{"compound": "Sc₄Os₃Ru₃Co₂", "space_group": "R-3m", "system": "2/2 superlattice", "method": "PBEsol", "atomic volume [Å3/atom]": 15.3}
{"compound": "TiCrAu₁₀", "space_group": "Pmma", "system": "2/2 superlattice", "method": "BLYP", "remark": "doubtful: it includes the strain energy of another functional's geometry", "ΔE_f [eV per atom]": -0.03}
{"compound": "Co2CuAl2", "space_group": "I4mm", "method": "HSE06", "density of states within about 0.4 eV of the Fermi energy [states/eV per atom]": 0.248}
{"compound": "Pt₆SnPb", "space_group": "R-3m", "system": "2/2 superlattice", "method": "r²SCAN", "ρ [g/cc]": 18.50, "mean nearest-neighbor separation [Å]": 2.831, "lattice parameter a [Å]": 5.751, "lattice constant c [Å]": 28.14, "average distance from Sn to its 12 nearest neighbors [Å]": 2.852, "average distance from Pb to its 12 nearest neighbors [Å]": 2.897}
{"compound": "LaRuIrAsSi", "space_group": "P4mm", "system": "1/1 superlattice", "method": "r²SCAN+rVV10", "reflectance at 589 nm [%]": 42.23, "index of refraction n for 589 nm light": 3.345, "k at 589 nm": 2.069, "index of refraction n for 193 nm light": 2.053, "k at 193 nm": 2.014}
{"compound": "magnesium gallium selenide", "space_group": "P-42m", "method": "r²SCAN", "electron effective mass m* [mₑ]": 0.18}
{"compound": "CdHgSe₂", "space_group": "P4/nmm", "system": "2/2 superlattice", "method": "r²SCAN", "density of states within about 0.4 eV of the Fermi energy [states/eV per atom]": 0.410}
{"compound": "Mn₄FeCoGe₂", "space_group": "P-4m2", "system": "1/1 superlattice", "method": "PBEsol", "remark": "doubtful: the average over energy may be far from the value at the Fermi level itself, and can even change the other way", "spin polarisation in the vicinity of the Fermi level [%]": 58.63}
{"compound": "Zn₄SeTe₃", "space_group": "R3m", "method": "HSE06", "calculated band gap [eV]": 1.68}
{"compound": "Ti₂GaGe", "space_group": "P6₃/mmc", "method": "r²SCAN", "atomic volume [Å3/atom]": 17.7}
{"compound": "SrCaIr₂O₆", "space_group": "Amm2", "system": "1/1 superlattice", "method": "PBEsol", "ΔE_f [eV per atom]": -1.75}
{"compound": "Ge₄N₄SO", "space_group": "Cm", "method": "HSE06", "remark": "doubtful", "direction-averaged hole mass m_h (harmonic mean) [mₑ]": 2.167}